DFT results

amorphous In-Ga-Zn oxide (In:Ga:Zn = 1:1:4), O atom (bonded to 1 Ga and 2 Zn; 2.98 Å from the defect) at an O vacancy (charge +2; the missing O was bonded to 1 Ga and 3 Zn; nearest metals Zn at 1.8 Å, Zn at 2.3 Å, Zn at 2.3 Å, Ga at 2.3 Å and Ga at 3.2 Å); HSE06 on r²SCAN geometries (remark: such values missed their lab check; a learned potential made the glass; includes a lasting rearrangement of the glass); ¹⁷O quadrupolar coupling constant C_Q: 4.53 MHz
gaseous PH(OH), name: hydrido(hydroxo)phosphorus; binary-encounter-Bethe (BEB) theory on Hartree-Fock orbitals with an ωB97M-V threshold (remark: not checked against measurements); total electron-impact ionization cross section Q_ion(10 eV): 0.199 Å²; total electron-impact ionization cross section Q_ion(12 eV): 0.531 Å²; total electron-impact ionization cross section Q_ion(15 eV): 1.18 Å²; total electron-impact ionization cross section Q_ion(20 eV): 2.32 Å²; total electron-impact ionization cross section Q_ion(30 eV): 4.03 Å²; total electron-impact ionization cross section Q_ion(50 eV): 5.36 Å²
HfZrO4 (Pc), Al on Zr's site, polar orthorhombic phase, Hf and Zr in alternate (001) planes, charge -1; DFT-r2SCAN (remark: such values missed their lab check); initial-state O 1s core-level binding-energy shift relative to the perfect crystal (single atom 1.9 Å from the defect center, lower value of the 2 inequivalent sites at that distance): -0.42 eV; initial-state O 1s core-level shift (CLS, binding-energy scale) from pristine bulk for one atom in the shell 1.9 Å from the defect center, higher in value of the shell's 2 site classes: -0.32 eV; initial-state chemical shift of the oxygen 1s binding energy, referenced to the perfect host, for the atom with the 3rd highest value among 3 distinct kinds located 2.0 Å from the centre of the defect: -0.53 eV; O 1s BE(defective) − BE(pristine), initial state only, single atom, 2nd highest value of 3 kinds of site at 2.0 Å from the defect centre: -0.43 eV; O 1s binding energy shift from the defect-free crystal in the initial-state approximation, for one atom 2.0 Å from the defect centre (highest value of 3 site types at this distance): -0.34 eV; initial-state O 1s core-level binding energy shift relative to the pristine crystal for an atom 2.1 Å from the defect center: -0.27 eV
LaPd₂Al₂ (P4/nmm), after r2SCAN structural relaxation; DFT-PBEsol; average Fermi velocity: 4.49 ×10⁵ m/s
amorphous Al₂O₃ surface with an F coverage of 7.2 nm⁻², reaction AlCl2* + F* + SiCl4(g) → AlCl3* + SiFCl3(g) at a top Al atom (originally bonded to 2 O and 2 F), 1.11 nm^2 surface supercell; rev-vdW-DF2//r²SCAN+rVV10 (remark: not checked against measurements; a state may be metastable; one patch of a glass that a learned potential made; the surface is metastable, as it has a lower form); ΔE of ligand uptake: 0.67 eV
benzene adsorbed on 4H-SiC(0001), with one OH on each top Si atom, intact molecule, surface coverage 1.02 nm^-2; HSE06-D3//r²SCAN+rVV10 (remark: not checked against measurements; an idealized termination); Ead (negative values indicate attraction to the surface): -0.46 eV
gas-phase dissociative ionization e⁻ + Si(NEt2) → Si + NEt2⁺ (rearranged) + 2 e⁻; B2GP-PLYP-D3(BJ)//ωB97X-D3(BJ) (remark: not checked against measurements); Eth (thermochemical, 0 K): 8.96 eV
the D023 Al3Zr(114) / 7.7 Cl atoms per nm² / D023 Al3Zr(114) junction, listed from the bottom up, close-packed rows parallel, the two leads twinned; DFT-r2SCAN (remark: an idealized interface; a lower structure may exist); average net charge of the interlayer's chlorine atoms from Bader partitioning: -0.83 e; shortest chlorine-aluminum distance: 2.23 Å; shortest chlorine-zirconium distance: 2.46 Å
monolayer PtS₂ on monolayer HfS₂ in antiparallel AbC AcB stacking, stacking listed bottom to top, anions in uppercase, layers strained to a common in-plane lattice constant; HSE06-D3(BJ) on r²SCAN+rVV10 geometries (remark: not checked against measurements); change in electrostatic potential from the bottom vacuum to the top vacuum: -40.5 mV
amorphous InGaZnO₄ quenched at 270 K/ps, O atom (neighbours Ga at 2.04 Å (which has 5 O), In at 2.08 Å (5 O), Zn at 2.17 Å (5 O), In at 2.21 Å (5 O); 3.84 Å from the defect) at an O vacancy holding one H (charge +1; as H on metal; the missing O was bonded to 2 In and 1 Ga; nearest metals Ga at 1.9 Å, In at 2.3 Å, In at 2.6 Å, Zn at 2.8 Å and In at 3.1 Å); r²SCAN ΔSCF (remark: not checked against measurements; a learned potential made the glass; without the cell's charged background, about 0.2 eV higher per unit of positive charge); O 1s binding energy relative to the average for oxygen in the defect-free film: -0.03 eV
Cu(100), with half a layer of Cl in fourfold hollows (c(2×2)), reaction SiMe3(NMe2) → C5H14NSi* + H* (by C-H scission, with the H going to the surface's Cl; SiMe3(NMe2) = (dimethylamino)trimethylsilane), 1.01 nm² cell; optB88-vdW//r²SCAN+rVV10 (remark: r2SCAN+rVV10 missed its lab check on barriers); surface reaction barrier starting from the adsorbed state: 1.89 eV; transition-state energy referenced to the reactants at infinite separation: 1.13 eV
monoclinic ZrO₂, Al_Zr defect, charge +1, spin 1, about C1 symmetry, nucleus: O with 3 Zr at 2.15 to 2.23 Å, 2.6 Å from the atom with the most spin; PBEsol on HSE06 geometries (remark: a lower, rearranged state exists); ¹⁷O hyperfine coupling (Axx + Ayy + Azz)/3: -12.8 MHz; oxygen-17 anisotropic hyperfine constant b, defined by A∥ = a + 2b: -42.2 MHz; CQ(¹⁷O): -7.90 MHz; spin density integrated over the atom's Voronoi cell: 0.554 electrons
single molybdenum adatom on Co(0001) whose surface layer is a quarter Ti; r²SCAN+rVV10 (remark: not checked against measurements; the added element's arrangement is assumed); adatom migration barrier for hopping in the most favorable direction: 0.895 eV; Ea for exchange with a surface atom: 1.564 eV
a single Ir adatom at an A step (with a square microfacet), with Ti in every second site of its edge, of Ir(111); transition-state theory on RPBE with r²SCAN+rVV10's prefactor (remark: the same calculation in r2SCAN+rVV10 missed its lab check on barriers; the added element's arrangement is assumed); terrace site-to-site jump frequency per path at 25 °C: 27000 s⁻¹; terrace site-to-site jump frequency per path at 100 °C: 1.1e+06 s⁻¹; terrace site-to-site jump frequency per path at 250 °C: 7e+07 s⁻¹; terrace site-to-site jump frequency per path at 400 °C: 7.2e+08 s⁻¹
Mo(CO)₆ on 2×1-reconstructed Si₀.₅Ge₀.₅(100) with both atoms of each dimer capped by one Cl, intact molecule, surface coverage 0.82 nm^-2; ωB97M-V//r²SCAN+rVV10 (remark: not checked against measurements; one random arrangement of the alloy); Ead (negative values indicate attraction to the surface): -0.57 eV
bare Pt(111) slab, inhibitor layer of butanethiol (bound by BuSH → C4H9S* + ½ H2), simulation cell cross-section 1.67 nm²; rev-vdW-DF2//r²SCAN+rVV10 (remark: r2SCAN+rVV10 missed its lab check on layers' densities and losses); mean reaction energy of the molecules added between 4.2 and 4.8 per nm²: -0.68 eV; mean reaction energy of the molecules added between 4.8 and 5.4 per nm²: -0.69 eV; mean reaction energy of the molecules added between 5.4 and 6 per nm²: 0.09 eV
diamond cubic Si (Fd3̄m), Fᵢ–Sb_Si, ground-state configuration in each charge state; DD-r²SCAN; V_rel (q = 0): 19.2 Å³; strain derivative of the formation energy in charge state 0 under tensile biaxial strain in the (001) plane: -150 meV/%; strain sensitivity of the defect formation energy under [110] uniaxial tensile stress, signed minimum over orientations (q = 0): -72 meV/%; highest slope of formation energy vs. tensile strain among defect orientations, uniaxial stress along [110], charge 0: -69 meV/%
first intermediate in the aqueous cleavage of the B-O bond of B(OH)2-OSi(OH)3 (a cluster model of borosilicate glass) by H2O2 (keeping its O-O bond), 3 further explicit waters, etchant at 1 mol/L, associative path; at this point: adduct; ωB97M-V/SMD//B3LYP-D4; Wiberg bond order between the central B and the leaving O: 0.79; intrinsic atomic orbital partial charge on the central boron atom: 0.88 e; IAO charge on the leaving O: -0.90 e
Ni(111) slab with a NO adsorbate layer, cell cross-section 0.85 nm^2; rev-vdW-DF2; surface work function at 9.4 adsorbates/nm²: 6.40 eV; mean net charge per adsorbate from Bader analysis, coverage 9.4 per nm²: -0.47 e; surface work function at 11.8 adsorbates/nm²: 6.45 eV; mean net charge per adsorbate from Bader analysis, coverage 11.8 per nm²: -0.45 e; surface work function at 13.0 adsorbates/nm²: 6.46 eV; mean net charge per adsorbate from Bader analysis, coverage 13.0 per nm²: -0.44 e
zinc-blende GaP (F4̄3m), Fᵢ defect, 1×10²⁰ cm⁻³ of defects in the -1 charge state, neglecting phonon-carrier scattering; HSE06 (partly with r²SCAN force constants) + T-matrix and Boltzmann transport (remark: the same calculation in r2SCAN missed its lab check on dopants that give free carriers; the defect's scattering is probably a little low); lattice contribution to the thermal conductivity at 200 K: 73.5 W/(m·K); lattice contribution to the thermal conductivity at 400 K: 39.2 W/(m·K); lattice contribution to the thermal conductivity at 600 K: 27.5 W/(m·K)
oxygen vacancy near the HfO₂/Si(001) interface, 1.1 Å into the amorphous HfO2 from interface 1, the upper (001) face of Si against HfO2, total charge +1, reaction: H in the O vacancy → the vacancy + H on a nearby anion; HISS (remark: one path at one site in one model; the products have a lower arrangement; not checked against measurements); reverse activation energy: 1.32 eV; ΔE = E_final − E_initial: 0.40 eV
a free-standing (111) film of 5 cation layers cut from polar orthorhombic (Pca21) HfO2, polar axis c, with 4 H2O taken up on each face and 1 × (H⁺ taken off on the positive face and H⁺ added on the negative face) per 45 Å² cell; r²SCAN+rVV10 (remark: not checked against measurements); (d_1,2 − d_bulk)/d_bulk for cation planes numbered from the +P face: 0.1 %; (d_2,3 − d_bulk)/d_bulk for cation planes numbered from the +P face: 0.0 %; (d_3,4 − d_bulk)/d_bulk for cation planes numbered from the +P face: 0.0 %; (d_4,5 − d_bulk)/d_bulk for cation planes numbered from the +P face: -0.3 %
germanium–zirconium neutral-atom pair in isolation, lowest state found, classical two-body scattering using the repulsive portion of V(R), COM collision energy; scalar-relativistic MP2 (remark: not checked against measurements; less sure, as one determinant describes the pair poorly); σm at 100 eV: 4.38 Å²; σm at 300 eV: 2.69 Å²; σm at 1000 eV: 1.45 Å²; σm at 3000 eV: 0.775 Å²
gas-phase reaction Al(hfac)Cl2 → Al(hfac)Cl + Cl, hfac: hexafluoroacetylacetonate; rev-vdW-DF2//PBE0-D3(BJ) (remark: not checked against measurements); molar enthalpy of reaction at 298 K: 433.4 kJ mol⁻¹
W(110) (clean surface), surface W atom (bonded to 10 W, and to Si of the adsorbate; level with the adsorbate-free surface's top heavy atom) beside reacted SiHCl3 (split into Cl2HSi (on W) and Cl (on W)), θ = 0.88 nm⁻²; r²SCAN ΔSCF on r²SCAN+rVV10 geometries (remark: its lab check passed, but had no case like this; other products may be lower); Fermi-referenced W 4f7/2 XPS binding energy calibrated to a single measured peak: 31.22 eV; W 4f7/2 core-level shift with respect to the substrate line: -0.17 eV; ΔBE_initial(W 4f7/2) vs. substrate peak: -0.02 eV; screening component of the substrate-referenced tungsten 4f7/2 binding-energy shift: -0.15 eV
Ru (P6₃/mmc), Hf_Ru defect; DFT-r2SCAN; defect relaxation volume (216-site supercell): 6.6 Å³; separation between the defect atom and its nearest Ru neighbour: 2.71 Å; Bader charge on the Hf point-defect atom: 1.61 e
cubic GaAs, Sb_Ga defect, charge state 0, 1×10²⁰ defects per cm³; HSE06 (partly with r²SCAN force constants) + T-matrix and Boltzmann transport (remark: the same calculation in r2SCAN missed its lab check; rough, as its electronic state depends on the k-points; the force constants are rough); ⟨τph-def⁻¹⟩ at 0.5 THz: 1.4 ns⁻¹; ⟨τph-def⁻¹⟩ at 1 THz: 140 ns⁻¹; ⟨τph-def⁻¹⟩ at 1.5 THz: 130 ns⁻¹; ⟨τph-def⁻¹⟩ at 2 THz: 110 ns⁻¹; ⟨τph-def⁻¹⟩ at 3 THz: 59 ns⁻¹; ⟨τph-def⁻¹⟩ at 4 THz: 13 ns⁻¹
Cu adatom at a close-packed Al(100) step; r²SCAN+rVV10 (remark: this method missed its lab check on metal adatoms); E_ads at the step foot (vs. free atom, negative = bound): -4.056 eV
gas-phase reaction MoCl5 + SiH(NH2)3 → MoHCl4 + SiCl(NH2)3, second reactant: a molecular model of a hydride on nitride; surface modeled: silicon nitride; PBE0-D3(BJ)//ωB97X-D3(BJ) (remark: not checked against measurements); enthalpy change from reactants to products at 298 K: -59.1 kJ mol⁻¹
the aqueous cleavage of the Si-O bond of Si(OSiH3)F2-OSiH3 (a cluster model of SiO2) by water (helped by H3PO4), 3 further explicit waters, etchant at 1 mol/L, an alternative to the lowest path found, associative path; r²SCAN-D4/SMD//B3LYP-D4 (remark: this method missed its lab check); ΔG‡ at 25 °C (maximum rise in G from the reactants or any prior minimum): 60.9 kJ mol⁻¹
gas-phase reaction AlH2(MeCp) → AlH + MeCpH, MeCpH: 1-methylcyclopentadiene; ωB97M(2)//PBE0-D3(BJ) (remark: the same calculation in ωB97M-V missed its lab check on main-group barriers; a bond opens before this saddle, over an unknown barrier); activation enthalpy at 298 K (one step): 217.7 kJ mol⁻¹
pristine NiO(100) surface, etch step *OH + *OH → *O + H2O(g) (H2O forming from OH and a neighbouring OH; once the site has reacted with 2 HCl), 1.38 nm^2 surface supercell; rev-vdW-DF2//r²SCAN+rVV10 (remark: not checked against measurements; no Hubbard U); desorption energy (E_des) of the gas-phase product: -0.04 eV